Calculated properties

an interfacial Si dangling bond with two Si and one O neighbours at SiO2 on Si0.75Ge0.25(001) coherently strained to Si (0.7 Å into the Si0.75Ge0.25 from interface 2, total charge 0, reaction: Si-H + H′2 → Si-H′ + HH′) was studied in HSE06 + transition-state theory with a kT/h prefactor (remark: one path at one site in one model; the products have a lower arrangement; this method missed its lab check), where its log10 of the reverse-reaction rate per second with zero-point vibrational energy correction, 125 °C equals -4.2 and its log10 of the reverse-reaction rate per second with zero-point vibrational energy correction, 400 °C equals 3.0.